| compound | system | functional | remark | molecular adsorption energy (negative if bound) [eV] |
|---|---|---|---|---|
| Ru(0001) (clean surface) | (1-ethyl-1,4-cyclohexadiene)(ethylbenzene)ruthenium adsorbed on a full inhibitor layer of ethanol (bound by EtOH → C2H5O* + ½ H2; 5.7 per nm²), lateral cell area: 1.57 nm² | rev-vdW-DF2//r²SCAN+rVV10 | not checked against measurements | -0.67 |
| Cu(111) (clean surface) | bis(ethylcyclopentadienyl)ruthenium adsorbed on a full inhibitor layer of methanethiol (bound by MeSH → CH3S* + ½ H2; 6.1 per nm²), lateral cell area: 1.48 nm² | rev-vdW-DF2//r²SCAN+rVV10 | not checked against measurements | -0.70 |